DFT results

Task: estimate the DD-PBE0 on HSE06 geometries result for C_O-C_O in monoclinic hafnia in P2₁/c (charge -1, spin 1/2, on the O site with 4 Hf at a mean 2.20 Å and the O site with 3 Hf at a mean 2.08 Å, about C1 symmetry, nucleus: Hf with 6 O at 2.02 to 2.51 Å and 1 C at 2.23 Å, 2.23 Å from the atom with the most spin) (remark: hardly checked against measurements for such a metal; the orbital term is left out, and may be large; the isotropic part lacks core polarization).
Answer: ¹⁷⁷Hf isotropic hyperfine parameter a_iso -26.1 MHz and b(¹⁷⁷Hf) in A∥ = a + 2b 2.79 MHz